Calculated properties

compound & symmetry & theory & result \\
\hline
La₆MgGe₂Se₁₄ & #143 & r2SCAN+rVV10 & average atomic basin volume of lanthanum from Bader analysis 21.6 Å^3; average atomic basin volume of magnesium from Bader analysis 6.1 Å^3; average atomic basin volume of germanium from Bader analysis 14.5 Å^3; average atomic basin volume of selenium from Bader analysis 31.8 Å^3 \\
MnFeAl₂ & #139 & r²SCAN & average atomic basin volume of manganese from Bader analysis 14.7 Å^3; average atomic basin volume of iron from Bader analysis 16.6 Å^3; average atomic basin volume of aluminum from Bader analysis 11.1 Å^3 \\
Na₄Ce₃MnSe₈ & #166 & r2SCAN+rVV10 & average atomic basin volume of sodium from Bader analysis 9.6 Å^3; average atomic basin volume of cerium from Bader analysis 20.2 Å^3; average atomic basin volume of manganese from Bader analysis 13.7 Å^3; average atomic basin volume of selenium from Bader analysis 37.5 Å^3 \\
Ta₅Mo & #10 & r²SCAN & average atomic basin volume of tantalum from Bader analysis 17.5 Å^3; average atomic basin volume of molybdenum from Bader analysis 18.2 Å^3 \\
Sr₂Ag₂Al & #43 & r²SCAN & average atomic basin volume of strontium from Bader analysis 22.0 Å^3; average atomic basin volume of silver from Bader analysis 33.1 Å^3; average atomic basin volume of aluminum from Bader analysis 27.1 Å^3 \\
K2NiF4-type Ba₂RuO₄ & #139 & r²SCAN & average atomic basin volume of barium from Bader analysis 22.6 Å^3; average atomic basin volume of ruthenium from Bader analysis 10.5 Å^3; average atomic basin volume of oxygen from Bader analysis 12.8 Å^3 \\
BaPd₂Ga₅ & #71 & r²SCAN & average atomic basin volume of barium from Bader analysis 25.7 Å^3; average atomic basin volume of palladium from Bader analysis 21.3 Å^3; average atomic basin volume of gallium from Bader analysis 18.0 Å^3 \\
SrAu₄Zn₆ & #187 & r²SCAN & average atomic basin volume of strontium from Bader analysis 18.7 Å^3; average atomic basin volume of gold from Bader analysis 24.0 Å^3; average atomic basin volume of zinc from Bader analysis 14.1 Å^3 \\
Rb₄Pt₂AsP & #38 & r2SCAN+rVV10 & average atomic basin volume of rubidium from Bader analysis 26.7 Å^3; average atomic basin volume of platinum from Bader analysis 29.8 Å^3; average atomic basin volume of arsenic from Bader analysis 32.9 Å^3; average atomic basin volume of phosphorus from Bader analysis 29.9 Å^3 \\
Ni14ZnAl & Amm2 & r²SCAN & average atomic basin volume of nickel from Bader analysis 11.2 Å^3; average atomic basin volume of zinc from Bader analysis 11.2 Å^3; average atomic basin volume of aluminum from Bader analysis 5.0 Å^3 \\
Y₄AlSi₄ & #12 & r²SCAN & average atomic basin volume of yttrium from Bader analysis 16.5 Å^3; average atomic basin volume of aluminum from Bader analysis 16.5 Å^3; average atomic basin volume of silicon from Bader analysis 26.6 Å^3 \\
YScCu₂Sn₂ & #156 & r²SCAN & average atomic basin volume of yttrium from Bader analysis 16.0 Å^3; average atomic basin volume of scandium from Bader analysis 12.2 Å^3; average atomic basin volume of copper from Bader analysis 18.3 Å^3; average atomic basin volume of tin from Bader analysis 28.5 Å^3 \\
Ba₆Sr₁₀Ca & #162 & r²SCAN & average atomic basin volume of barium from Bader analysis 54.6 Å^3; average atomic basin volume of strontium from Bader analysis 60.6 Å^3; average atomic basin volume of calcium from Bader analysis 79.9 Å^3 \\
CrRh₄Pt & #47 & r²SCAN & average atomic basin volume of chromium from Bader analysis 9.9 Å^3; average atomic basin volume of rhodium from Bader analysis 14.4 Å^3; average atomic basin volume of platinum from Bader analysis 15.8 Å^3 \\
Cs₃KSe₄ & #71 & r2SCAN+rVV10 & average atomic basin volume of cesium from Bader analysis 40.9 Å^3; average atomic basin volume of potassium from Bader analysis 22.8 Å^3; average atomic basin volume of selenium from Bader analysis 42.2 Å^3 \\
RbKCdF4 & I4mm & r²SCAN & average atomic basin volume of rubidium from Bader analysis 26.1 Å^3; average atomic basin volume of potassium from Bader analysis 21.1 Å^3; average atomic basin volume of cadmium from Bader analysis 13.5 Å^3; average atomic basin volume of fluorine from Bader analysis 16.9 Å^3 \\